First-principles data

* ordered Ta0.5Nb0.5N(100) surface (space group Imm2), thickness t = 5.9 Å: PBE density of electronic states g(E) within roughly 0.2 eV on either side of the Fermi level 0.567 states/eV per atom
* InGaSSe (space group R3m), atomically thin sheet, 1 layer thick: PBE+D3(BJ) cleavage energy 0.31 J m-2
* xenotime-type lutetium arsenate: PBEsol (remark: doubtful) reciprocal of the direction-averaged inverse hole effective mass 3.317 m_0
* Ag6ZnSn (space group Pmm2), neutral Sn-on-Zn antisite, 32-atom cell, from the pure elements: PET-MAD-S 1.6 (machine-learned potential) energy of formation 0.16 eV
* Fe2CoPd (space group P4/mmm): EAM (force field) average volume per atom 12.4 Å^3/atom
* ScAlInN3 (space group Cc): vdW-DF-cx (remark: doubtful: it includes the strain energy of another functional's geometry) formation energy referenced to the Cc phases of ScIn2N3 and ScAl2N3 24.82 meV/atom
* Ge2SiN4 (space group Pm), neutral N-site vacancy (site 2 of 8), cell size N_atoms = 42: PBEsol average outward displacement of the defect's nearest neighbors -0.119 Å, maximum host-atom displacement Δr_max 0.226 Å
* InGaAlN3 (space group P3m1), C-for-N substitution (next to 1 Al and 3 Ga), 16.7% C substitution: r2SCAN (remark: doubtful) M_tot per cell 0.304 μ_B, maximum spin magnetic moment on a single atom 0.087 μ_B
* AgCu2Sn(100) surface (space group Pmn21), thickness t = 8.9 Å: PBEsol density of electronic states g(E) within roughly 0.2 eV on either side of the Fermi level 0.298 states/eV per atom
* K4Sn3Si9P12 (space group Pm): PET-OMAD-S (machine-learned potential) average volume per atom 23.2 Å^3/atom
* In2AlGaSn8P4 (space group P-6m2): PBE formation energy per atom 0.06 eV per atom
* Pt3TeSe5 (space group P3m1): r2SCAN+D3(BJ) density of electronic states g(E) within roughly 0.4 eV on either side of the Fermi level 0.228 states/eV per atom
* ordered W0.5Mo0.5N (space group P3m1), neutral N-site vacancy (next to 1 Mo and 3 W), 36 atoms per supercell, pure elements as reference: r2SCAN+SOC (remark: doubtful: it includes the strain energy of another functional's geometry) energy of formation 1.27 eV
* CoNiSi2(010) surface (space group Pmc21), thickness t = 5.8 Å: LDA density of electronic states g(E) within roughly 0.2 eV on either side of the Fermi level 0.755 states/eV per atom
* Sr5CaNb2O8 (space group I4/mmm): PBEsol density of electronic states g(E) within roughly 0.4 eV on either side of the Fermi level 0.458 states/eV per atom
* Au4N3BrCl2 (space group C2): PBE formation energy per atom 0.81 eV per atom